Calculated properties

At the LAK on r2SCAN geometries level, a Ga atom (neighbours O at 1.82, 1.93 and 1.95 Å; nearest metal Ga at 2.87 Å; 1.9 Å from the defect) with the most spin in its sphere at an O vacancy holding one H (charge 0; as H on metal; the missing O was bonded to 1 Ga and 3 Zn; nearest metals Zn at 1.8 Å, Zn at 1.9 Å, Ga at 1.9 Å, Ga at 2.9 Å and Zn at 3.0 Å) in non-crystalline Ga-Zn oxide of metal composition Ga:Zn = 1:1 (remark: a learned potential made the glass; it may ionize in a larger cell; this form is never the stable one in HSE06) shows a l = 0 component of the spin population in the atom's PAW augmentation sphere of 0.196 electrons, a p-electron spin moment of the atom within its PAW sphere of 0.117 electrons and a net spin of d character in the atom's projector augmented-wave sphere of -0.001 electrons. At the r2SCAN+rVV10 level, the reaction O-H* + SiH2Cl2 → O-SiH2Cl* + HCl (first ligand exchange) on hydroxylated anatase TiO2(001), with 4.7 terminal OH per nm² (1.28 nm² cell) (remark: other bonds change too) shows a new Si-O bond length in the product of 1.66 Å.